First-principles data

* scandium diffusion along the (11-21)[1-100] symmetric tilt grain boundary in hexagonal close-packed ruthenium: RPBE (remark: the same calculation in r2SCAN missed its lab check) Q along [1-100] (formation + migration) 3.01 eV, Q along [11-2-6] (formation + migration) 3.01 eV, change in diffusion activation energy from bulk to boundary (direction of lowest activation energy) -1.45 eV, difference between grain-boundary and bulk activation energies plus segregation energy (lowest-barrier direction) -2.00 eV
* gold diffusion in bulk face-centered cubic iridium: r2SCAN (remark: this method missed its lab check) activation enthalpy of diffusion, including any defect formation enthalpy 3.96 eV
* Pt interface diffusion at the Ru(0001) ∥ TiN(111) CSL interface (Ti termination), 16:13 coincidence cell, rotation angle 13.9°, TiN strained by 0.3% and 0.3%: r2SCAN (remark: this method missed its lab check; an idealized interface) Q along [2-1-10] (formation + migration) 4.03 eV, Q along [01-10] (formation + migration) 4.03 eV, change in diffusion activation energy from bulk to boundary (direction of lowest activation energy) -1.00 eV, difference between grain-boundary and bulk activation energies plus segregation energy (lowest-barrier direction) -1.69 eV
* Pd diffusion along the coincident-site Rh(111)/Al2O3(0001) heterointerface (Al-terminated α-Al2O3), 3:1 coincidence cell, rotation angle 30°, Al2O3 strained by -2.2% and -2.2%: PBEsol (remark: the same calculation in r2SCAN missed its lab check; an idealized interface; the cell's two interfaces act on each other across the thin layer) Q along [-101] (formation + migration) 2.74 eV, Q along [1-21] (formation + migration) 2.74 eV, change in diffusion activation energy from bulk to boundary (direction of lowest activation energy) -1.20 eV, difference between grain-boundary and bulk activation energies plus segregation energy (lowest-barrier direction) -1.39 eV
* W diffusion in bulk bcc Mo: PBEsol (remark: the same calculation in r2SCAN missed its lab check) activation enthalpy of diffusion, including any defect formation enthalpy 4.47 eV
* H diffusion along the coincidence interface of Mo(110) with TiN(001), 12:10 coincidence cell, rotation angle 26.2°, TiN strained by -1.9% and -4.1%: RPBE (remark: the same calculation in r2SCAN missed its lab check; an idealized interface) Q along [-111] (formation + migration) 0.51 eV, Q along [1-12] (formation + migration) 0.51 eV, change in diffusion activation energy from bulk to boundary (direction of lowest activation energy) 0.35 eV, difference between grain-boundary and bulk activation energies plus segregation energy (lowest-barrier direction) -0.54 eV
* Cl diffusion along the coincidence interface of W(001) with TiN(001), 8:9 coincidence cell, rotation angle 45°, TiN strained by -0.2% and -0.2%: PBEsol (remark: the same calculation in r2SCAN missed its lab check; an idealized interface; may depend on the cell's width) Q along [-100] (formation + migration) 2.72 eV, change in diffusion activation energy from bulk to boundary (direction of lowest activation energy) -1.30 eV, difference between grain-boundary and bulk activation energies plus segregation energy (lowest-barrier direction) -5.02 eV
* Pd diffusing along the Cu(111)/TiN(111) CSL interface (Ti termination), 4:3 coincidence cell, rotation angle 30°, TiN strained by -2.4% and -2.4%: PBEsol (remark: the same calculation in r2SCAN missed its lab check; an idealized interface) Q along [-101] (formation + migration) 1.74 eV, Q along [1-21] (formation + migration) 1.74 eV